Simulation summary

Nb3Pd (Pm-3n) was studied in r²SCAN, where its magnetic moment equals 0.00 μ_B/atom.